## the aqueous cleavage of the Ge-Ge bond of GeH2(GeH3)-GeH3 (a cluster model of germanium) by HF with HCl, 3 further explicit waters, etchant at 1 mol/L, its parts already together, an alternative to the lowest path found, dissociative path
ωB97M-V/C-PCM//B3LYP-D4 results
remark: this method missed its lab check; rough, as a constrained structure stands in for a saddle; ωB97M-V's barriers for Ge and SiGe are far above those from measured etch rates
Gibbs energy of activation at 25 °C taken as the largest increase from the reactants or any preceding minimum: 189.1 kJ mol⁻¹

## reaction of H3O⁺(aq) with the low-k SiOCH model cluster Si(CH3)3-CH3 that hydrolyzes the Si–C bond, microsolvated by 3 extra waters, 1 mol/L etchant, direct reaction without forming an adduct, not the most favorable path found
PBE0-D3(BJ)/SMD//B3LYP-D4 results
remark: this method missed its lab check; probably too high, as the hydronium must stay beside the bond
Gibbs energy of activation at 25 °C taken as the largest increase from the reactants or any preceding minimum: 157.4 kJ mol⁻¹

## aqueous cleavage of the Si-N bond of Si(OPO(OH)2)(OH)2-NHSiH3 (a cluster model of nitride in phosphoric acid) by HF2⁻, 3 additional explicit waters, etchant concentration 1 mol/L, associative mechanism, alternative to the lowest-energy path located
LC-ωPBE-D3(BJ)/SMD//B3LYP-D4 results
remark: this method missed its lab check; ωB97M-V's Si-N barriers are far below those from measured etch rates
Gibbs energy of activation at 25 °C taken as the largest increase from the reactants or any preceding minimum: 31.1 kJ mol⁻¹

## the aqueous cleavage of the Ga-As bond of Ga(OH)2(H2O)-AsH2 (a cluster model of GaAs) by OH⁻, 3 further explicit waters, etchant at 1 mol/L, an alternative to the lowest path found, hydrolysis
LC-ωPBE-D3(BJ)/SMD//B3LYP-D4 results
remark: this method missed its lab check; the metal has fewer neighbors than in many solids, so may react far more easily than its film; the metal may hold too few waters; ωB97M-V's barriers on metals are below measured ones
Gibbs energy of activation at 25 °C taken as the largest increase from the reactants or any preceding minimum: 101.1 kJ mol⁻¹

## Ge–S bond cleavage in GeH2(OH)-SGeH3 (a cluster model of GeS2) by HF in aqueous solution, 3 additional explicit water molecules, 1 M etchant, associative mechanism
r²SCAN-D4/SMD//B3LYP-D4 results
remark: this method missed its lab check
Gibbs energy of activation at 25 °C taken as the largest increase from the reactants or any preceding minimum: 61.1 kJ mol⁻¹
log10 k (Eyring, per bond, k in s⁻¹, 25 °C, 1 M etchant): 2.1

## cleavage of the Si–Ge bond by aqueous HF2⁻ in the SiH2(GeH3)-GeH3 cluster model of SiGe, 3 additional explicit water molecules, 1 M etchant, associative mechanism
PBE0-D3(BJ)/SMD//B3LYP-D4 results
remark: this method missed its lab check; rough, as its top isn't a saddle; ωB97M-V's barriers for Ge and SiGe are far above those from measured etch rates
Gibbs energy of activation at 25 °C taken as the largest increase from the reactants or any preceding minimum: 87.6 kJ mol⁻¹
log10 k (Eyring, per bond, k in s⁻¹, 25 °C, 1 M etchant): -2.6

## oxidation of the Si–H bond in the silicon cluster model SiH(SiH3)2–H by aqueous HOCl, extra explicit H2O: 3, etchant: 1 mol/L, mechanism: one-step oxidation
ωB97M-V/C-PCM//B3LYP-D4 results
remark: this method missed its lab check; B3LYP-D4 and ωB97M-V disagree, so the saddle may be misplaced
Gibbs energy of activation at 25 °C taken as the largest increase from the reactants or any preceding minimum: 152.6 kJ mol⁻¹
log10 k (Eyring, per bond, k in s⁻¹, 25 °C, 1 M etchant): -13.9

## the aqueous cleavage of the Si-Si bond of SiF3-SiH3 (a cluster model of silicon) by OH⁻, 3 further explicit waters, etchant at 1 mol/L, an alternative to the lowest path found, associative path
DLPNO-CCSD(T)/CBS//B3LYP-D4 plus ωB97M-V/SMD solvation results
remark: this method missed its lab check; rough, as a constrained structure stands in for a saddle
Gibbs energy of activation at 25 °C taken as the largest increase from the reactants or any preceding minimum: 75.0 kJ mol⁻¹

## the aqueous cleavage of the Ge-H bond of GeH(GeH3)2-H (a cluster model of germanium) by OH⁻, 1 further explicit water, etchant at 1 mol/L, an alternative to the lowest path found, direct path with no adduct
ωB97M-V/SMD//B3LYP-D4 results
remark: this method missed its lab check; with so few waters the separated reactants lie too high, so the etchant seems too reactive; ωB97M-V's barriers for Ge and SiGe are far above those from measured etch rates
Gibbs energy of activation at 25 °C taken as the largest increase from the reactants or any preceding minimum: 113.1 kJ mol⁻¹

## Ge(SiH3)(OH)2-SiH3 + ClO⁻ reaction in aqueous solution (Ge–Si bond oxidation, SiGe cluster model), explicit solvation by 3 further H2O, 1 mol/L etchant, a pathway other than the lowest identified, oxidation proceeding in one step
r²SCAN-D4/SMD//B3LYP-D4 results
remark: this method missed its lab check; ωB97M-V's barriers for Ge and SiGe are far above those from measured etch rates
Gibbs energy of activation at 25 °C taken as the largest increase from the reactants or any preceding minimum: 20.7 kJ mol⁻¹

## Si–Si scission by aqueous HF/H3O⁺ in SiH(SiH3)2-SiH3 (Si cluster model), 3 extra explicit H2O, [preassociated etchant] = 1 M, associative mechanism
LC-ωPBE-D3(BJ)/SMD//B3LYP-D4 results
remark: this method missed its lab check
Gibbs energy of activation at 25 °C taken as the largest increase from the reactants or any preceding minimum: 162.4 kJ mol⁻¹
log10 of the pseudo-first-order Eyring rate constant per bond in s⁻¹ at 25 °C and 1 mol/L preassociated etchant: -15.7

## aqueous SiH2(NH2)-NHSiH3 + OH⁻ reaction (Si–N cleavage, cluster model of hydrogen-rich nitride or polysilazane), 3 additional explicit water molecules, 1 M etchant, associative mechanism
ωB97M-V/C-PCM//B3LYP-D4 results
remark: this method missed its lab check; ωB97M-V's Si-N barriers are far below those from measured etch rates
Gibbs energy of activation at 25 °C taken as the largest increase from the reactants or any preceding minimum: 47.1 kJ mol⁻¹
log10 k (Eyring, per bond, k in s⁻¹, 25 °C, 1 M etchant): 4.6

## aqueous Si–O hydrolysis (cluster: Si(OSiH3)3-OSiH3, model for: SiO2, reagent: H2O, assisting species: H3PO4), 3 additional explicit water molecules, 1 M etchant, direct pathway without adduct formation
ωB97M-V/C-PCM//B3LYP-D4 results
remark: this method missed its lab check
Gibbs energy of activation at 25 °C taken as the largest increase from the reactants or any preceding minimum: 106.5 kJ mol⁻¹
log10 k (Eyring, per bond, k in s⁻¹, 25 °C, 1 M etchant): -5.9

## Si-O bond scission in Si(CH3)3-OSiH3 (low-k SiCOH cluster model) by aqueous HF2⁻ in the presence of NH4⁺, direct reaction with 1 M pre-associated etchant without forming an adduct, 3 extra explicit solvent waters
ωB97M-V/SMD//B3LYP-D4 results
remark: this method missed its lab check
Gibbs energy of activation at 25 °C taken as the largest increase from the reactants or any preceding minimum: 73.5 kJ mol⁻¹
log10 of the pseudo-first-order Eyring rate constant per bond in s⁻¹ at 25 °C and 1 mol/L preassociated etchant: -0.1

## the aqueous oxidation of the Si-Si bond of SiH2(OH)-SiF3 (a cluster model of silicon) by HO2⁻, 3 further explicit waters, etchant at 1 mol/L, multistep oxidation
PBE0-D3(BJ)/SMD//B3LYP-D4 results
remark: this method missed its lab check
Gibbs energy of activation at 25 °C taken as the largest increase from the reactants or any preceding minimum: 23.2 kJ mol⁻¹
log10 k (Eyring, per bond, k in s⁻¹, 25 °C, 1 M etchant): 8.7

## Si–O bond cleavage in Si(OH)F2-OSiH3 (SiO2 cluster model) by two HF molecules in aqueous solution, 3 extra explicit H2O, [preassociated etchant] = 1 M, associative mechanism
ωB97M-V/SMD//B3LYP-D4 results
remark: this method missed its lab check
Gibbs energy of activation at 25 °C taken as the largest increase from the reactants or any preceding minimum: 36.3 kJ mol⁻¹
log10 of the pseudo-first-order Eyring rate constant per bond in s⁻¹ at 25 °C and 1 mol/L preassociated etchant: 6.4

## aqueous HO2⁻ oxidation of the Si–Ge bond in SiGe below its native oxide (modeled by the cluster Si(OSiH3)2(GeH3)-GeH3), with 3 extra water molecules treated explicitly, 1 mol L⁻¹ etchant, oxidation via a multistep mechanism
ωB97M-V/C-PCM//B3LYP-D4 results
remark: this method missed its lab check; rough, as its top isn't a saddle; ωB97M-V's barriers for Ge and SiGe are far above those from measured etch rates
Gibbs energy of activation at 25 °C taken as the largest increase from the reactants or any preceding minimum: 37.3 kJ mol⁻¹
log10 k (Eyring, per bond, k in s⁻¹, 25 °C, 1 M etchant): 6.3

## aqueous cleavage of the Sn-O bond of Sn(CH3)(OH)2-OSn(OH)2CH3 (a cluster model of a tin-oxo resist) by water, hydrolysis in pure water, 3 additional explicit water molecules
ωB97M-V/C-PCM//B3LYP-D4 results
remark: this method missed its lab check; the metal has fewer neighbors than in many solids, so may react far more easily than its film; the metal may hold too few waters; ωB97M-V's barriers on metals are below measured ones; forms with a further bridge, which can be much lower, were left out
Gibbs energy of activation at 25 °C taken as the largest increase from the reactants or any preceding minimum: 19.7 kJ mol⁻¹
log10(k_Eyring/s⁻¹) per bond at 25 °C in pure water: 9.3

## oxidation by aqueous H2O2 of the Si–Si bond in silicon modeled as a Si(OH)3–SiH3 cluster, 4 extra explicit H2O, [etchant] = 1 M, multistep oxidation, not the lowest path found
PBE0-D3(BJ)/SMD//B3LYP-D4 results
remark: this method missed its lab check
Gibbs energy of activation at 25 °C taken as the largest increase from the reactants or any preceding minimum: 83.4 kJ mol⁻¹

## the aqueous cleavage of the Si-N bond of Si(NHSiH3)2F-NHSiH3 (a cluster model of silicon nitride) by two HF, 3 further explicit waters, etchant at 1 mol/L, its parts already together, an alternative to the lowest path found, associative path
PBE0-D3(BJ)/SMD//B3LYP-D4 results
remark: this method missed its lab check; ωB97M-V's Si-N barriers are far below those from measured etch rates
Gibbs energy of activation at 25 °C taken as the largest increase from the reactants or any preceding minimum: 50.3 kJ mol⁻¹

## the aqueous cleavage of the Si-C bond of Si(CH2SiH3)2(OH)-CH2SiH3 (a cluster model of SiC or SiCO) by water, 3 further explicit waters, in pure water, an alternative to the lowest path found, dissociative path
LC-ωPBE-D3(BJ)/SMD//B3LYP-D4 results
remark: this method missed its lab check; rough, as a constrained structure stands in for a saddle
Gibbs energy of activation at 25 °C taken as the largest increase from the reactants or any preceding minimum: 200.8 kJ mol⁻¹

## F⁻-mediated splitting of Ge(OGeH3)(OH)2-OGeH3 (GeO2 model cluster) at its Ge–O bond under aqueous conditions, 3 additional explicit waters, etchant concentration 1 mol/L, associative mechanism, alternative to the lowest-energy path located
PBE0-D3(BJ)/SMD//B3LYP-D4 results
remark: this method missed its lab check
Gibbs energy of activation at 25 °C taken as the largest increase from the reactants or any preceding minimum: 74.9 kJ mol⁻¹

## Si-Si scission by H2O(l) (Si model cluster: SiH2F-SiH3), +3 explicit H2O, pure H2O, associative
ωB97M-V/C-PCM//B3LYP-D4 results
remark: this method missed its lab check; the vibrations don't confirm a saddle
Gibbs energy of activation at 25 °C taken as the largest increase from the reactants or any preceding minimum: 102.8 kJ mol⁻¹
log10(k_Eyring/s⁻¹) per bond at 25 °C in pure water: -5.2

## aqueous cleavage of the Si-N bond of Si(NH2)2(OH)-NHSiH3 (a cluster model of silicon nitride) by HO2⁻ (keeping its O-O bond), 3 additional explicit waters, etchant concentration 1 mol/L, associative mechanism, alternative to the lowest-energy path located
LC-ωPBE-D3(BJ)/SMD//B3LYP-D4 results
remark: this method missed its lab check; ωB97M-V's Si-N barriers are far below those from measured etch rates
Gibbs energy of activation at 25 °C taken as the largest increase from the reactants or any preceding minimum: 47.5 kJ mol⁻¹

## H3O⁺-assisted cleavage of the Si–N bond of Si(NH2)3-NHSiF3 (a Si3N4 model cluster) by HF in water, with 3 extra waters treated explicitly, 1 mol L⁻¹ preassembled etchant, via an associative path other than the lowest path identified
ωB97M-V/SMD//B3LYP-D4 results
remark: this method missed its lab check; ωB97M-V's Si-N barriers are far below those from measured etch rates
Gibbs energy of activation at 25 °C taken as the largest increase from the reactants or any preceding minimum: 97.1 kJ mol⁻¹

## the aqueous cleavage of the Si-O bond of Si(OH)2-O in the ring Si(OH)2O(Si(OH)2O)3 (a cluster model of SiO2) by H3PO4, 3 further explicit waters, etchant at 1 mol/L, associative path
ωB97M-V/C-PCM//B3LYP-D4 results
remark: this method missed its lab check
Gibbs energy of activation at 25 °C taken as the largest increase from the reactants or any preceding minimum: 64.3 kJ mol⁻¹
log10 k (Eyring, per bond, k in s⁻¹, 25 °C, 1 M etchant): 1.5

## hydrolysis of the Si–H bond of the silicon cluster model Si(SiH3)3-H in water, +3 explicit H2O, pure H2O, associative
PBE0-D3(BJ)/SMD//B3LYP-D4 results
remark: this method missed its lab check
Gibbs energy of activation at 25 °C taken as the largest increase from the reactants or any preceding minimum: 131.3 kJ mol⁻¹
log10(k_Eyring/s⁻¹) per bond at 25 °C in pure water: -10.2

## the aqueous cleavage of the Si-O bond of Si(OSi(OH)3)F2-OSi(OH)3 (a cluster model of SiO2) by HF, 3 further explicit waters, etchant at 1 mol/L, associative path
ωB97M-V/C-PCM//B3LYP-D4 results
remark: this method missed its lab check
Gibbs energy of activation at 25 °C taken as the largest increase from the reactants or any preceding minimum: 41.6 kJ mol⁻¹
log10 k (Eyring, per bond, k in s⁻¹, 25 °C, 1 M etchant): 5.5

## cleavage of the Ge–Si bond by aqueous OH⁻ in the GeH(GeH3)2-SiH3 cluster model of SiGe, 3 additional explicit water molecules, 1 M etchant, direct pathway without adduct formation
LC-ωPBE-D3(BJ)/SMD//B3LYP-D4 results
remark: this method missed its lab check; ωB97M-V's barriers for Ge and SiGe are far above those from measured etch rates
Gibbs energy of activation at 25 °C taken as the largest increase from the reactants or any preceding minimum: 136.3 kJ mol⁻¹
log10 k (Eyring, per bond, k in s⁻¹, 25 °C, 1 M etchant): -11.1

## W–O bond cleavage in WO2(OH)-OWO2OH (WO3 cluster model) by two HF molecules in aqueous solution, route starting with metal binding of the new group, in 1 M pre-associated etchant with 3 extra explicit solvent waters
r²SCAN-D4/SMD//B3LYP-D4 results
remark: this method missed its lab check; rough, as its top isn't a saddle; the metal has fewer neighbors than in many solids, so may react far more easily than its film; the metal may hold too few waters; ωB97M-V's barriers on metals are below measured ones; forms with a further bridge, which can be much lower, were left out
Gibbs energy of activation at 25 °C taken as the largest increase from the reactants or any preceding minimum: 47.0 kJ mol⁻¹
log10 of the pseudo-first-order Eyring rate constant per bond in s⁻¹ at 25 °C and 1 mol/L preassociated etchant: 4.6

## the aqueous oxidation of the Si-H bond of Si(BH3⁻)(SiH3)(OH)-H (a cluster model of silicon with boron) by H2O2, 3 further explicit waters, etchant at 1 mol/L, one-step oxidation
PBE0-D3(BJ)/SMD//B3LYP-D4 results
remark: this method missed its lab check; B3LYP-D4 and ωB97M-V disagree, so the saddle may be misplaced
Gibbs energy of activation at 25 °C taken as the largest increase from the reactants or any preceding minimum: 111.3 kJ mol⁻¹
log10 k (Eyring, per bond, k in s⁻¹, 25 °C, 1 M etchant): -6.7

## hydrolytic scission of the Si–N linkage of Si(OH)3-N(SiH3)2, a molecular model of silicon nitride, facilitated by 1,2-diaminoethane in aqueous medium, 3 additional explicit water molecules, 1 M etchant, associative mechanism
ωB97M-V/C-PCM//B3LYP-D4 results
remark: this method missed its lab check; ωB97M-V's Si-N barriers are far below those from measured etch rates
Gibbs energy of activation at 25 °C taken as the largest increase from the reactants or any preceding minimum: 60.4 kJ mol⁻¹
log10 k (Eyring, per bond, k in s⁻¹, 25 °C, 1 M etchant): 2.2